Simulation summary

DD-r2SCAN run on monoclinic HfO2 (P21/c, #14), H in an interstitial position paired with F in an interstitial position, net spin 0 μB at charge 0 and 1 μB at charge -1 (remark: one charge is never the lowest (negative U)) finished: (0/−) CTL above the VBM = 6.10 eV, (0/−) CTL below the CBM = 0.48 eV
HSE run on one N atom replacing one O atom in a-InGaZnO4, at an O site originally bonded to Ga at 1.83 Å, In at 2.11 Å, In at 2.18 Å, In at 2.27 Å (remark: a learned potential made the glass; not checked against measurements, and a related check on crystals missed; one site in one model) finished: (+/−) CTL above the VBM = 1.57 eV
HSE run on aluminum atom replacing molybdenum in a free-standing 2H-MoTe2 monolayer (remark: such values missed their lab check) finished: (0/−) CTL above the VBM = 0.87 eV, (0/−) CTL below the CBM = 0.70 eV, absolute (0/-1) transition level (vacuum level = 0) = -4.35 eV, (−/2−) CTL above the VBM = 1.40 eV, (−/2−) CTL below the CBM = 0.17 eV, absolute (-1/-2) transition level (vacuum level = 0) = -3.81 eV
HSE run on BN (F-43m), interstitial O (remark: a lower state may be missing; a charge may not be stable; the host's gap may be too narrow; this method missed its lab check) finished: (0/2−) CTL above the VBM = 5.63 eV, (0/2−) CTL below the CBM = 0.16 eV
HSE06 + a hydrogenic model with r2SCAN's band mass run on 3C-SiC (F-43m), Ir on C's site (remark: spin-orbit coupling matters here, and is left out; less sure for a partly filled d or f shell) finished: (+/0) CTL above the VBM = 2.19 eV, (+/0) CTL below the CBM = 0.04 eV
HSE run on sapphire (Al2O3), S-for-O substitution, net spin 1 μB at charge +3 and 0 μB at charge +2, in a metastable form at charge +3 (remark: one charge is never the lowest (negative U)) finished: (3+/2+) CTL above the VBM = 0.47 eV, (3+/2+) CTL below the CBM = 7.64 eV
DD-RSH-CAM run on B3 AlAs, H in an interstitial position (remark: this method missed its lab check) finished: (+/−) CTL above the VBM = 1.12 eV, (+/−) CTL below the CBM = 1.12 eV
r2SCAN+rVV10 on r2SCAN geometries run on Ni atom inserted into amorphous Al2O3, mean over cells' lowest sites (remark: not checked against measurements; a learned potential made the glass; charge or spin leaves the guest in some cells; an electronic state is unsure; inside a band) finished: (3+/2+) CTL above the VBM = -0.37 eV
DD-RSH-CAM run on β-Si3N4, Mg in an interstitial position (remark: a lower state may be missing; this method missed its lab check) finished: (2+/+) CTL above the VBM = 4.86 eV, (2+/+) CTL below the CBM = 2.02 eV, (+/0) CTL above the VBM = 5.30 eV, (+/0) CTL below the CBM = 1.59 eV
DD-r2SCAN run on diamond cubic Si, Ca in an interstitial position, in its lowest form at each charge finished: (2+/+) CTL above the VBM = 0.82 eV, pressure derivative of the (+2/+1) level position above the valence-band maximum = -17 meV/GPa, pressure coefficient of EC − ε(+2/+1) = 0 meV/GPa
DD-RSH-CAM run on sinoite (Si2ON2), Sb-for-Si substitution (remark: the host's gap may be too wide; this method missed its lab check) finished: (−/3−) CTL above the VBM = 6.83 eV, (−/3−) CTL below the CBM = 1.27 eV
DD-RSH-CAM run on ferroelectric LiTaO3 (R3c, #161), Ar in an interstitial position (remark: the carriers may be the host's own; a lower state may be missing; the guest may have taken a host atom's site; this method missed its lab check) finished: (4+/3+) CTL above the VBM = 1.98 eV, (4+/3+) CTL below the CBM = 4.65 eV, (3+/2+) CTL above the VBM = 2.32 eV, (3+/2+) CTL below the CBM = 4.30 eV, (2+/0) CTL above the VBM = 2.58 eV, (2+/0) CTL below the CBM = 4.04 eV
DD-r2SCAN run on CuAu-I ordered InGaAs2, Ga vacancy, an ordered alloy, in its lowest form at each charge (remark: the spin is unsure; not checked against measurements) finished: (−/2−) CTL above the VBM = 0.36 eV, pressure derivative of the (-1/-2) level position above the valence-band maximum = -10 meV/GPa, pressure coefficient of EC − ε(-1/-2) = 109 meV/GPa
HSE run on cobalt atom replacing selenium in a free-standing 2H-MoSe2 monolayer (remark: such values missed their lab check) finished: (+/0) CTL above the VBM = 0.54 eV, (+/0) CTL below the CBM = 1.44 eV, absolute (+1/0) transition level (vacuum level = 0) = -5.18 eV, (0/−) CTL above the VBM = 1.65 eV, (0/−) CTL below the CBM = 0.32 eV, absolute (0/-1) transition level (vacuum level = 0) = -4.07 eV
PBEsol on r2SCAN geometries run on Sb atom inserted into amorphous Al2O3, mean over cells' lowest sites (remark: not checked against measurements; a learned potential made the glass) finished: (3+/+) CTL above the VBM = 1.52 eV, (+/−) CTL above the VBM = 2.54 eV
r2SCAN with HSE06 band edges + a polaron self-interaction correction run on alpha-quartz GeO2 (P3121), In on Ge's site (remark: the host's gap may be too narrow; the carriers probably lie mostly on the host's atoms; this method missed its lab check) finished: (0/−) CTL above the VBM = 2.34 eV, (0/−) CTL below the CBM = 3.14 eV